DFT results

DFT (r2SCAN) predicts that La2Bi4Sn6O21 (space group I-42d) has a calculated band gap E<sub>g</sub> of 3.36 eV.

hybrid DFT (HSE06) gives Li<sub>4</sub>Sr<sub>3</sub>Si<sub>2</sub>N<sub>6</sub> (space group C2/m) a calculated band gap E<sub>g</sub> of 3.10 eV.

r²SCAN+rVV10 gives Ca<sub>9</sub>Sb<sub>2</sub>Te<sub>6</sub> (space group R-3) a calculated band gap E<sub>g</sub> of 0.96 eV.

hybrid DFT (HSE06) gives ZrTi<sub>2</sub>Ta<sub>2</sub>MoO<sub>14</sub> (space group P2<sub>1</sub>/m) a calculated band gap E<sub>g</sub> of 2.82 eV.

DFT (r2SCAN) predicts that NaLi5Cu3Sn3 (space group P3m1) has a calculated band gap E<sub>g</sub> of 0.00 eV.

DFT (PBEsol) gives TiTa<sub>2</sub>N<sub>3</sub> (space group P-62m) a calculated band gap E<sub>g</sub> of 0.00 eV.

hybrid DFT (HSE06) gives RbCuTe (space group Cmcm) a calculated band gap E<sub>g</sub> of 2.60 eV.

hybrid DFT (HSE06) predicts that HSQ (space group R3m) has a calculated band gap E<sub>g</sub> of 8.09 eV.

DFT (r2SCAN) gives CoTi<sub>2</sub>Ta<sub>3</sub>O<sub>12</sub> (space group Cmmm) a calculated band gap E<sub>g</sub> of 0.00 eV.

HSEsol gives Sn<sub>14</sub>Te<sub>13</sub>S (space group R3) a calculated band gap E<sub>g</sub> of 0.34 eV.

hybrid DFT (HSE06) predicts that Pm<sub>29</sub>CdN<sub>29</sub>S (space group C2/m) (remark: 4f levels left out) has a calculated band gap E<sub>g</sub> of 0.84 eV.

DD-RSH-CAM with spin-orbit coupling predicts that GaAlSb2 (space group I-42d) has a calculated band gap E<sub>g</sub> of 1.25 eV.